NH₂/NH-terminated β-Si₃N₄(0001) (6.0 NH₂ nm⁻², 6.0 NH nm⁻²), reaction N-H* + ZrCl4 → N-ZrCl3* + HCl (first ligand exchange), lateral cell area of 1.50 nm² by r2SCAN+rVV10 => Zr-N bond length of the newly formed bond in the product 2.14 Å